First-principles data

Calculations on the V_{Zn} (q = 0) defect (site 3 of 4) in Zn4Mg3S7 [Cm] (42-atom cell) with BLYP (remark: doubtful: the moment doesn't fit the electron count, so bands are partly filled on this k-mesh) yield a M_tot per cell of 1.836 Bohr magnetons and a largest local spin magnetic moment μ_spin of 0.203 Bohr magnetons.